DFT results

compound	case	method	remark	E_seg (best site, relative to the matching site in bulk RuAl, negative if bound) [eV]
S substituting for Al at the Σ5 (210)[001] symmetric tilt grain boundary in CsCl-type RuAl	0.84 solute atoms per nm²	RPBE	not checked against measurements	-1.01